DFT-r2SCAN run on orthorhombic MoIr3 [Pmmn] finished: DOS(E_F) (with SOC) = 0.63 per eV per atom
r2SCAN shifted to the HSE06 gap + spin-orbit coupling run on orthorhombic Cs2KNpO5 [Immm] finished: long-wavelength refractive index = 1.86, high-frequency dielectric constant ε_∞ = 3.47, 589 nm refractive index = 1.92, long-wavelength Δn = 0.033, birefringence (λ = 589 nm) = 0.034, photon energy at which the direct absorption coefficient reaches 1 μm⁻¹ = 2.84 eV
DFT-r2SCAN run on orthorhombic PdAg2Zn3 [Cmmm] finished: Pd–Zn nearest-neighbor distance = 2.62 Å, Ag–Zn nearest-neighbor distance = 2.67 Å
DFT-r2SCAN run on cubic TiMo2Cr [F-43m] finished: NN Mo–Mo separation = 2.68 Å, Ti–Cr nearest-neighbor distance = 2.68 Å, Ti–Mo nearest-neighbor distance = 2.68 Å
DFT-r2SCAN run on orthorhombic Pd4GeSi [Pnma] finished: V/N = 14.6 Å3/atom
DFT-r2SCAN run on tetragonal MgIr5Al4 [P4/mmm] finished: bulk modulus = 225 GPa
DFT-r2SCAN run on Mn2Rh5SiB2 [P4/mbm] finished: E_f = -0.66 eV atom⁻¹
DFT-r2SCAN run on La2RuIn8 [P4/mmm] finished: hyperbolic bandwidth = 0.00 eV, mean imaginary dielectric constant ε₂ due to interband transitions at wavelengths of 800 to 2500 nm = 43
DFT-HSE06 run on ScPtBi [F-43m] finished: calculated fundamental gap including spin–orbit effects = 0.00 eV
DFT-r2SCAN run on monoclinic Hf2CuGa2 [C2/m] finished: calculated bandgap = 0.00 eV
DFT-r2SCAN run on RhCuSi [P4/nmm] finished: average Bader charge of Rh = -0.57 e, average Bader charge of Cu = -0.02 e, average Bader charge of Si = 0.59 e
DFT-r2SCAN run on orthorhombic NdGa [Cmcm] finished: Nd 5d partial density of states at the Fermi level per eV per Nd atom = 1.03, Ga 4s partial density of states at the Fermi level per eV per Ga atom = 0.010, Ga 4p partial density of states at the Fermi level per eV per Ga atom = 0.44